Task: estimate the RPBE result for TiCo2Mn (space group Fm-3m) (remark: doubtful).
Answer: density of states within about 0.2 eV of the Fermi level 0.449 states/eV per atom and spin polarisation near the Fermi level 48.72 %